Formula	Symmetry	System	Functional	Remark	Result
Y3InP4	Pm-3m	-	DFT (r2SCAN)	-	density of electronic states g(E) within roughly 0.4 eV on either side of the Fermi level 0.173 states/eV per atom
WMoIrCu5	Amm2	-	DFT (PBEsol)	-	density of electronic states g(E) within roughly 0.4 eV on either side of the Fermi level 0.689 states/eV per atom
Sc8P3I3	No. 2	S atom occupying an I lattice site (site 1 of 2), 1/6 substitution	DFT (r2SCAN)	-	density of electronic states g(E) within roughly 0.4 eV on either side of the Fermi level 0.637 states/eV per atom
ordered Hf0.25Ti0.75N	No. 166	-	DFT (LDA)	-	density of electronic states g(E) within roughly 0.4 eV on either side of the Fermi level 0.394 states/eV per atom
ordered Ta0.375Nb0.625N	No. 156	C atom occupying a N lattice site (site 7 of 8), 12.5% C substitution	DFT (r2SCAN)	-	density of electronic states g(E) within roughly 0.4 eV on either side of the Fermi level 0.206 states/eV per atom
Ti2Rh3Co3	P-4m2	Ni substituting for Co (next to 4 Co, 4 Rh and 4 Ti), 16.7% Ni	WC	-	density of electronic states g(E) within roughly 0.4 eV on either side of the Fermi level 1.109 states/eV per atom; DOS spin polarization near EF -24.00 %; total spin moment per cell 4.715 μB; maximum local spin moment 1.160 μB
LuTiN2	No. 123	C atom occupying a N lattice site (next to 2 Lu and 4 Ti), 1/16 substitution	DFT (PBEsol)	-	density of electronic states g(E) within roughly 0.4 eV on either side of the Fermi level 0.268 states/eV per atom
ordered PtS0.4Se1.6	No. 1	neutral Pt-on-Se antisite (site 8 of 8), simulation box of 30 atoms	DFT (r2SCAN)	-	density of electronic states g(E) within roughly 0.4 eV on either side of the Fermi level 0.146 states/eV per atom
TiSSe	No. 156	-	DFT (LDA)	-	density of electronic states g(E) within roughly 0.4 eV on either side of the Fermi level 0.290 states/eV per atom
ZrWC2	R-3m	neutral Zr-on-W antisite, 28-atom cell	DFT (PBEsol)	-	density of electronic states g(E) within roughly 0.4 eV on either side of the Fermi level 0.303 states/eV per atom
half-Heusler MgCuSb	No. 216	-	rev-vdW-DF2	-	density of electronic states g(E) within roughly 0.4 eV on either side of the Fermi level 0.145 states/eV per atom
KCu4Se3	No. 123	-	DFT (PBEsol)	-	density of electronic states g(E) within roughly 0.4 eV on either side of the Fermi level 0.449 states/eV per atom
Li2Sn5	P4/mbm	Bi substituting for Sn (site 2 of 2), 10% Bi	DFT (LDA)	doubtful	density of electronic states g(E) within roughly 0.4 eV on either side of the Fermi level 0.306 states/eV per atom
TiMoN2	No. 164	neutral interstitial B, simulation box of 36 atoms	DFT (PBEsol)	-	density of electronic states g(E) within roughly 0.4 eV on either side of the Fermi level 0.301 states/eV per atom
Ge2SbGaTe5	No. 156	-	optB86b-vdW	-	density of electronic states g(E) within roughly 0.4 eV on either side of the Fermi level 0.392 states/eV per atom
Ta2NbSi6	C222	V substituting for Nb, 1 in 4	DFT (r2SCAN)	-	density of electronic states g(E) within roughly 0.4 eV on either side of the Fermi level 0.300 states/eV per atom
Ge3Si2C3	No. 156	neutral Ge-on-Si antisite (site 1 of 2), simulation box of 32 atoms	DFT (PBE)	-	density of electronic states g(E) within roughly 0.4 eV on either side of the Fermi level 0.128 states/eV per atom
LiAg3	No. 194	at a (0001) biaxial strain of +3%	DFT (r2SCAN)	doubtful	density of electronic states g(E) within roughly 0.4 eV on either side of the Fermi level 0.246 states/eV per atom
LiSb	P4/mmm	-	DFT (LDA)	doubtful	density of electronic states g(E) within roughly 0.4 eV on either side of the Fermi level 0.337 states/eV per atom
ordered Sr0.75Ca0.25	No. 194	-	DFT (r2SCAN)	doubtful	density of electronic states g(E) within roughly 0.4 eV on either side of the Fermi level 1.298 states/eV per atom
ordered TiS0.5Se1.5	No. 156	I atom occupying a Se lattice site (site 2 of 3), 1/12 substitution	PBE+D3(BJ)	-	density of electronic states g(E) within roughly 0.4 eV on either side of the Fermi level 0.340 states/eV per atom
Ga2AlN2P	P3m1	-	DFT (PBE)	-	density of electronic states g(E) within roughly 0.4 eV on either side of the Fermi level 0.064 states/eV per atom
Ta2NbC3	No. 139	B atom occupying a C lattice site (next to 4 Nb and 2 Ta), 1/15 substitution	DFT (PBE)	-	density of electronic states g(E) within roughly 0.4 eV on either side of the Fermi level 0.312 states/eV per atom
Sn2CGe	No. 160	neutral missing Sn atom (3-fold site), simulation box of 28 atoms	RPBE	-	density of electronic states g(E) within roughly 0.4 eV on either side of the Fermi level 0.283 states/eV per atom